compound, case, method, remark, result
"wurtzite Al0.75Sc0.25N doped with Zr (18.8% of cation sites), charge-compensated by cation vacancies (6.25% of cation sites)", "fully relaxed, single Al24Sc12Zr9N48 SQS", hybrid DFT (HSE06), -, "ε⊥^S (static, E ⊥ c) 10.69; low-frequency dielectric constant for E ∥ c, clamped cell 27.66"
the gas-phase dissociative ionization e⁻ + Co(SiCl3)(CO) → Co(CO)⁺ + SiCl3 + 2 e⁻, -, PBE0-D3(BJ)//ωB97X-D3(BJ), not checked against measurements, thermochemical threshold at 0 K 9.80 eV